r2SCAN+rVV10 run on β-Si3N4(0001) functionalized with OH at 6.0/nm² and NH at 6.0/nm², band of the O-H stretch of hydrogen-bonded OH bonded to Si (one mode per cell) at the reacting site after the step O-H* + HfCl4 → O-HfCl3* + HCl, lateral cell size 1.5 nm² (remark: the product may have lower forms) finished: d_avg of the bonds involved in the stretching mode = 0.968 angstrom, Cartesian spring constant between the bonded atoms along the internuclear axis = 45.8 eV/Å², H···N H-bond distance = 2.11 angstrom
r2SCAN on HSE06 geometries run on corundum (alumina), Mg_Al–Y_Al, charge +1, spin 1, about C1 symmetry, nucleus: O with 4 Al at 1.88 to 2.05 Å, 2.44 Å from the atom with the most spin finished: ¹⁷O NQCC = -1.53 MHz, net spin within the atom's Voronoi cell = 0.189 electrons
DFT-PBEsol run on 8-formula-unit SrTiO3 perovskite supercell with 4 Bi substituted for Sr and 4 Sc for Ti, single special quasirandom structure, zero stress, SG Cc, pseudocubic a ≤ b ≤ c, monodomain, 0 K, clamped (remark: the same calculation in r2SCAN+rVV10 missed its lab check; the cell is polar, so this may be a frozen ferroelectric's response; omits the quantum motion that keeps real SrTiO3 non-polar) finished: average total (electronic + ionic) dielectric constant = 44.3, ε_s along a = 53.2, static κ along the b axis = 39.8, static permittivity parallel to the c axis = 39.8
harmonic transition-state theory on r2SCAN+rVV10//rev-vdW-DF2 run on HI(ads) → H(ads) + I(ads) on Ru(0001) at 11.8 nm⁻² F precoverage, simulation cell of 1.02 nm² in the surface plane (remark: the same calculation in rev-vdW-DF2 missed its lab check on clean surfaces' barriers; any barrier to entering the layer is left out) finished: log10(s_r) at 300 °C, with s_r the reactive sticking coefficient without blocking by the layer = -1.2